Simulation summary

PET-OMAD-S+D3(BJ) (machine-learned potential) gives YIn2N3 (space group P-3m1, no. 164) a volume of 12.8 Å³ per atom.